DFT results

Within RPBE//rev-vdW-DF2, cyclo[SiSiSi] adsorbed on Ru(0001) (remark: the same calculation in rev-vdW-DF2 missed its lab check; an adsorbate's atoms are at most weakly bonded to each other) is found to have a formation energy (against SiH4(g) and H2(g)) of -2.75 eV.

CH2C(O)CHC(CH2)O adsorbed on Rh(111) precovered with 6.0 O per nm² (1.01 nm² cell) was studied in rev-vdW-DF2 (remark: this method missed its lab check on clean surfaces), where its formation energy (against CH4(g), H2O(g) and H2(g)) equals 5.28 eV and its change in adsorption energy from the clean surface (positive if weaker) equals 0.81 eV.

A neutral vacant N site in vanadium mononitride [P-6m2] was studied in r2SCAN (remark: not checked against measurements), where its formation energy (against N2) equals 3.87 eV.

CH2C(O)CC(C)O adsorbed on Mo(110) was studied in optB88-vdW//rev-vdW-DF2 (remark: the same calculation in rev-vdW-DF2 missed its lab check), where its formation energy (against CH4(g), H2O(g) and H2(g)) equals 4.47 eV.

Within optB88-vdW//rev-vdW-DF2, atomic H coadsorbed with 3.9 preadsorbed I atoms per nm² on Ir(111) (supercell area of 1.03 nm²) (remark: the same calculation in rev-vdW-DF2 missed its lab check on clean surfaces) is found to have a formation energy (against H2(g)) of -0.41 eV and a change in adsorption energy from the clean surface (positive if weaker) of 0.06 eV.

Within optB88-vdW//rev-vdW-DF2, CH2 on the CH3-modified RuAl(100) slab (aluminum termination, initial CH3 surface density 7.4 per nm²) (supercell area of 1.07 nm²) (remark: the same calculation in rev-vdW-DF2 missed its lab check on clean surfaces) is found to have a formation energy (against CH4(g) and H2(g)) of 1.76 eV and a change in adsorption energy from the clean surface (positive if weaker) of 0.78 eV.

CHCHCHCHCHCHCC/Cu(111) was studied in r²SCAN+rVV10//rev-vdW-DF2 (remark: the same calculation in rev-vdW-DF2 missed its lab check), where its formation energy (against CH4(g) and H2(g)) equals 11.67 eV.

Within RPBE//rev-vdW-DF2, surface-bound CH3N on silicon-terminated NbSi2(10-12) (remark: the same calculation in rev-vdW-DF2 missed its lab check) is found to have a formation energy (against CH4(g), NH3(g) and H2(g)) of 0.69 eV.